| Compound | System | Method | Average transverse effective charge Z*<sub>T</sub> of K [e] | Average transverse effective charge Z*<sub>T</sub> of Hf [e] | Average transverse effective charge Z*<sub>T</sub> of O [e] |
|---|---|---|---|---|---|
| K-doped monoclinic HfO<sub>2</sub> (P21/c) with K on 6.25% of cation sites and charge-compensating vacancies on 4.69% of O sites | unstressed, disorder represented by a single Hf<sub>30</sub>K<sub>2</sub>O<sub>61</sub> quasirandom cell | r²SCAN+rVV10 | 1.26 | 5.04 | -2.52 |